Task: estimate the RPBE//r2SCAN+rVV10 result for the etch step (*O)3Si(CH3) + OH(g) → (*O)3Si(CH2•) + H2O(g) (OH• taking H) on (101) surface of α-cristobalite SiO$_{2}$ with a single-silanol density of 4.9 nm⁻² (A$_{cell}$ = 1.63 nm²) (remark: not checked against measurements).
Answer: adsorption energy ΔE$_{ads}$ of the unreacted species (more negative = more strongly bound) -0.28 eV, reaction energy from separated reactants to separated products -0.74 eV, reaction energy from separated reactants to adsorbed products -1.05 eV and desorption energy E$_{des}$ of the volatile product 0.32 eV

Q: What does HSE06-D3(BJ)//r2SCAN+rVV10 with a ωB97M-V cluster correction give for the etch step (*N)2(*NH)SiH + HCl(g) → (*N)2SiHCl···*NH2 (HCl adding across the Si-N back bond (to *NH)) on β-Si3N4(0001) with 6.0 Si-H and 6.0 NH per nm² (1.50 nm² cell) (remark: not checked against measurements)?
A: The adsorption energy ΔE$_{ads}$ of the unreacted species (more negative = more strongly bound) is -0.31 eV.

Task: estimate the HSE06-D3(BJ)//r2SCAN+rVV10 result for the reaction Al(CH3)3(g) → Al(CH3)2* + CH3* (dissociative adsorption; the two halves go to neighbouring atoms of two dimers in one row) at whichever two nearby dimer atoms give the lowest path (bare Si and bare Si) on clean silicon (001) surface with the 2×1 reconstruction (A$_{cell}$ = 2.36 nm²) (remark: not checked against measurements).
Answer: binding energy of the reactant to the surface (negative if bound) -1.03 eV and ΔE from isolated reactants to the product in its lowest-energy configuration found -2.76 eV

Task: estimate the r2SCAN+rVV10 result for the reaction GeCl4(g) + H* → GeCl3* + HCl(g) (exchange with a surface group; the two bonds swap partners) at a surface Ge atom on H-covered Ge(110) (1.36 nm² cell) (remark: not checked against measurements).
Answer: E$_{ads}$ of the unreacted molecule (negative = bound) -0.31 eV, reaction energy from separated reactants to separated products -0.17 eV, reaction energy from separated reactants to adsorbed products, before desorption -0.43 eV and energy of desorption of the gaseous product 0.26 eV